* indium-doped SiGe (F-43m) with a dopant concentration of 7.3×10²⁰ atoms/cm³ (3.12% of the silicon replaced), ordered alloy, periodic array of neutral dopants, at the undoped r2SCAN lattice, no spin-orbit coupling: HSE06 on r²SCAN geometries (remark: this method missed its lab check) computed change in the band gap (undoped host with as many holes in jellium) -0.006 eV, optical effective mass (undoped host with as many holes in jellium) 0.321 m_e, unscreened plasma energy (undoped host with as many holes in jellium) 1.77 eV
* germanium-doped GaAs (F-43m) with a dopant concentration of 6.9×10²⁰ atoms/cm³ (3.12% of the gallium replaced), periodic array of neutral dopants, at the undoped r2SCAN lattice, no spin-orbit coupling: r²SCAN (remark: the same calculation in HSE06 missed its lab check) computed change in the band gap (undoped host with as many electrons in jellium) -0.004 eV
* 3C-SiC (F-43m) with P on 3.12% of the C sites (1.5×10²¹ cm⁻³), periodic array of neutral dopants, at the undoped r2SCAN lattice, no spin-orbit coupling: LAK on r²SCAN geometries (remark: the same calculation in HSE06 missed its lab check) computed change in the band gap (undoped host with as many electrons in jellium) -0.051 eV, optical effective mass (undoped host with as many electrons in jellium) 0.377 m_e, unscreened plasma energy (undoped host with as many electrons in jellium) 2.35 eV
* 2H-WS₂:Cl (P63/mmc, [Cl] = 7.7×10²⁰ cm⁻³, 2.08% of S sites), bulk layered crystal, periodic array of neutral dopants, at the undoped r2SCAN+rVV10 lattice, no spin-orbit coupling: r²SCAN on r²SCAN+rVV10 geometries (remark: the same calculation in HSE06 missed its lab check) computed change in the band gap (undoped host with as many electrons in jellium) -0.003 eV
* cubic SiC (3C, F-43m) doped with 4.5×10²⁰ cm⁻³ Bi (0.926% of the Si sites), periodic array of neutral dopants, at the undoped r2SCAN lattice, no spin-orbit coupling: TASK on r²SCAN geometries (remark: the same calculation in HSE06 missed its lab check) computed change in the band gap (undoped host with as many electrons in jellium) -0.014 eV, optical effective mass (undoped host with as many electrons in jellium) 0.308 m_e, unscreened plasma energy (undoped host with as many electrons in jellium) 1.42 eV
* In₂O₃:Ti (Ia-3, 6.25% of In sites, [Ti] = 1.9×10²¹ cm⁻³), periodic array of neutral dopants, site beside 6 O, at the undoped r2SCAN lattice, site symmetry 2, no spin-orbit coupling: HSE06 on r²SCAN geometries (remark: this method missed its lab check; another form is close in energy, and other methods may prefer it) computed change in the band gap (undoped host with as many electrons in jellium) -0.203 eV, rise of the absorption edge (undoped host with as many electrons in jellium) 1.597 eV, optical effective mass (undoped host with as many electrons in jellium) 0.428 m_e, unscreened plasma energy (undoped host with as many electrons in jellium) 2.48 eV
* ZnO (P63mc) with Sc on 6.25% of the Zn sites (2.6×10²¹ cm⁻³), periodic array of neutral dopants, at the undoped r2SCAN lattice, no spin-orbit coupling: r²SCAN (remark: the same calculation in HSE06 missed its lab check) computed change in the band gap (undoped host with as many electrons in jellium) -0.057 eV, rise of the absorption edge (undoped host with as many electrons in jellium) 1.958 eV, optical effective mass (undoped host with as many electrons in jellium) 0.583 m_e, unscreened plasma energy (undoped host with as many electrons in jellium) 2.50 eV
* 4H-SiC (space group P6₃mc) in which In replaces 2.08% of the Si atoms (1.0×10²¹ cm⁻³), periodic array of neutral dopants, site beside 4 C (hexagonal), at the undoped r2SCAN lattice, site symmetry 3m, no spin-orbit coupling: TASK on r²SCAN geometries (remark: the same calculation in HSE06 missed its lab check; another form is close in energy, and other methods may prefer it) computed change in the band gap (undoped host with as many holes in jellium) 0.027 eV, optical effective mass (undoped host with as many holes in jellium) 1.02 m_e, unscreened plasma energy (undoped host with as many holes in jellium) 1.16 eV
* InGaZnO₄ (space group R3m) doped with 1.4×10²¹ cm⁻³ Hf on 11.1% of the Ga sites, crystal with Ga and Zn in separate layers, periodic array of neutral dopants, at the undoped r2SCAN lattice, no spin-orbit coupling: r²SCAN (remark: the same calculation in HSE06 missed its lab check) computed change in the band gap (undoped host with as many electrons in jellium) -0.002 eV, rise of the absorption edge (undoped host with as many electrons in jellium) 1.355 eV, optical effective mass (undoped host with as many electrons in jellium) 0.465 m_e, unscreened plasma energy (undoped host with as many electrons in jellium) 2.01 eV
* Ge (Fd-3m) with As on 0.463% of the Ge sites (2.0×10²⁰ cm⁻³), periodic array of neutral dopants, at the undoped r2SCAN lattice, no spin-orbit coupling, conduction band edge taken at L: LAK on r²SCAN geometries (remark: the same calculation in HSE06 missed its lab check) computed change in the band gap (undoped host with as many electrons in jellium) -0.003 eV
* cubic SiC (3C, F-43m) doped with 7.6×10²⁰ cm⁻³ Te (1.56% of the C sites), periodic array of neutral dopants, at the undoped r2SCAN lattice, no spin-orbit coupling: HSE06 on r²SCAN geometries (remark: this method missed its lab check) computed change in the band gap (undoped host with as many electrons in jellium) -0.058 eV, optical effective mass (undoped host with as many electrons in jellium) 0.357 m_e, unscreened plasma energy (undoped host with as many electrons in jellium) 2.41 eV
* Ge (Fd-3m) with Bi on 1.56% of the Ge sites (6.8×10²⁰ cm⁻³), periodic array of neutral dopants, at the undoped r2SCAN lattice, no spin-orbit coupling, conduction band edge taken at L: TASK on r²SCAN geometries (remark: the same calculation in HSE06 missed its lab check; the band edge that is followed isn't the host's outermost in this method) computed change in the band gap (undoped host with as many electrons in jellium) -0.012 eV
* Tl-substituted Si (Fd-3m, dopant site fraction 3.12%, dopant density 1.5×10²¹ cm⁻³), periodic array of neutral dopants, at the undoped r2SCAN lattice, no spin-orbit coupling: r²SCAN (remark: the same calculation in HSE06 missed its lab check) computed change in the band gap (undoped host with as many holes in jellium) 0.032 eV, optical effective mass (undoped host with as many holes in jellium) 0.396 m_e, unscreened plasma energy (undoped host with as many holes in jellium) 2.32 eV
* selenium-doped GaAs (F-43m) with a dopant concentration of 6.9×10²⁰ atoms/cm³ (3.12% of the arsenic replaced), periodic array of neutral dopants, at the undoped r2SCAN lattice, no spin-orbit coupling: LAK on r²SCAN geometries (remark: the same calculation in HSE06 missed its lab check) computed change in the band gap (undoped host with as many electrons in jellium) -0.007 eV
* InAs (F-43m) with a substitutional beryllium concentration of 1.1×10²¹ cm⁻³ (6.25% of the indium sublattice), periodic array of neutral dopants, at the undoped r2SCAN+rVV10 lattice, no spin-orbit coupling: TASK on r²SCAN geometries (remark: the same calculation in HSE06 missed its lab check) computed change in the band gap (undoped host with as many holes in jellium) 0.024 eV, rise of the absorption edge (undoped host with as many holes in jellium) 0.595 eV, optical effective mass (undoped host with as many holes in jellium) 0.490 m_e, unscreened plasma energy (undoped host with as many holes in jellium) 1.77 eV
* cubic SiC (3C, F-43m) doped with 4.5×10²⁰ cm⁻³ As (0.926% of the Si sites), periodic array of neutral dopants, at the undoped r2SCAN lattice, no spin-orbit coupling: TASK on r²SCAN geometries (remark: the same calculation in HSE06 missed its lab check) computed change in the band gap (undoped host with as many electrons in jellium) -0.014 eV, optical effective mass (undoped host with as many electrons in jellium) 0.308 m_e, unscreened plasma energy (undoped host with as many electrons in jellium) 1.42 eV